{"compound": "cubic Rb2O(100)/cubic Bi4Si3O12(100)", "method": "r2SCAN+rVV10", "shortest nearest-neighbour distance across the interface [Å]": 2.72}
{"compound": "fcc Ag(111)/perovskite GdGaO3(100)", "method": "r2SCAN+rVV10", "shortest nearest-neighbour distance across the interface [Å]": 2.30, "interfacial dipole energy [eV]": 0.653}
{"compound": "tetragonal HfSiS(001)/monoclinic LaVO4(001)", "method": "r2SCAN+rVV10", "shortest nearest-neighbour distance across the interface [Å]": 2.27, "interfacial dipole energy [eV]": 0.593}
{"compound": "cubic MgPd(110)/cubic CdTe(110)", "method": "r2SCAN+rVV10", "shortest nearest-neighbour distance across the interface [Å]": 2.69, "interfacial dipole energy [eV]": -0.374}